DFT results

## amorphous SrTiO3 with one added Co atom, charge 0, mean over cells
DFT-r2SCAN results
remark: a learned potential made the glass; charge or spin leaves the guest in some cells
Q_Bader(Co) at the saddle point of the migration path: 0.71 e
saddle-point net spin moment for migration: 1 μ_B
nearest-neighbor distance of Co at the transition state of migration: 1.87 Å
E_strain of the glass (transition state of migration): 2.13 eV

## AlNi in Pm-3m, cobalt on an aluminum site at an antiphase domain boundary lying on (112), with a shift of 1/2[11-1]
DFT-r2SCAN results
Bader charge on Co at the site closest to the fault plane: -0.51 e
distance between cobalt and its closest atom, for Co on the site nearest the fault plane: 2.454 Å
Q_Bader(Co), far from the fault: 0.14 e
dNN(Co) far from the fault: 2.48 Å
defect relaxation volume away from the fault, in the bulk-like region: -1.1 Å³

## bare GaN(10-10), Co atom (bonded to 7 C, and to Ga of the surface) of intact adsorbed CoCp(CO)2, coverage 1.01 per nm²
r2SCAN on r2SCAN+rVV10 geometries results
ground-state Bader charge of Co: 0.48 e
Bader charge on core-ionised Co, counting the hole's positive charge: 0.36 e
core-hole-induced increase in the adsorbate's Bader electron count (overestimates CT): 0.43

## clean Co(0001), surface Co atom (bonded to 9 Co, and to Zn of the adsorbate; level with the adsorbate-free surface's top heavy atom; one of 3 alike) beside the adsorbed product of the step ZnEt* → Zn* + Et* (earlier: ZnEt2 dissociates at its bond to Et), coverage 1.19 per nm²
r2SCAN on r2SCAN+rVV10 geometries results
remark: the product may have lower forms
ground-state Bader charge of Co: -0.09 e
Bader charge on core-ionised Co, counting the hole's positive charge: -0.17 e
spin magnetic moment localised on the cobalt site in the ground state (GS): 1.77 μ_B
Co local magnetic moment (spin part, with core hole): 0.45 μ_B

## clean (100)-oriented MgO surface, Co atom (bonded to 7 C) of intact adsorbed CoCp(CO)2, coverage 0.71 per nm²
r2SCAN on r2SCAN+rVV10 geometries results
ground-state Bader charge of Co: 0.56 e

## clean (100)-oriented TiN surface, Co atom (bonded to 3 C and H, and to N of the surface) of intact adsorbed CoCp(CO)2, coverage 0.86 per nm²
r2SCAN on r2SCAN+rVV10 geometries results
remark: partly dissociated, with a bond stretched by over 18%
ground-state Bader charge of Co: 0.36 e
Bader charge on core-ionised Co, counting the hole's positive charge: 0.30 e
core-hole-induced increase in the adsorbate's Bader electron count (overestimates CT): 0.80

## Si2Ti in Cmcm, interstitial cobalt (Co_i) diffusion, axes a < c < b
DFT-r2SCAN results
Bader charge on Co at the saddle point: -1.34 e
Co magnetic moment at the saddle point: 0 μ_B
saddle-point relaxation volume: 20.4 Å³
d_min(Co-Ti) at the TS: 2.02 Å
d_min(Co-Si) at the TS: 2.06 Å

## clean (100) surface of germanium with p(2×2) ordering of buckled dimers, Co atom (bonded to 5 C and Co, and to Ge of the surface) of intact adsorbed dicobalt hexacarbonyl tert-butylacetylene, coverage 0.78 per nm²
r2SCAN on r2SCAN+rVV10 geometries results
remark: partly dissociated, with a bond stretched by over 18%
ground-state Bader charge of Co: 0.48 e
Bader charge on core-ionised Co, counting the hole's positive charge: 0.34 e
core-hole-induced increase in the adsorbate's Bader electron count (overestimates CT): 0.43

## bare CoSi2(111), ending in a Si-Co-Si trilayer, surface Co atom (bonded to 7 Si, and to Br and Ti of the adsorbate; 0.3 Å below the adsorbate-free surface's top heavy atom) beside reacted TiBr4 (split into Br3Ti (on Co and Si) and Br (on Co and Si)), coverage 0.91 per nm²
r2SCAN on r2SCAN+rVV10 geometries results
remark: other products may be lower
ground-state Bader charge of Co: -0.75 e
Bader charge on core-ionised Co, counting the hole's positive charge: -0.52 e

## Ru in P6_3/mmc, cleavage fracture on a (0001) plane decorated with Co_Ru substitutional defects, 15.79 Co per nm² or 1 per primitive cell of the plane, neutral cell, cut between atomic planes 2.13 Å apart, with Co on the relaxed surface after cleaving
DFT-r2SCAN results
Bader charge on Co: 0.08 e
shortest Co-Ru interatomic distance: 2.522 Å
vertical position of Co with respect to the outermost host atom (positive outward): 1.98 Å
μ(Co): 2.03 μ_B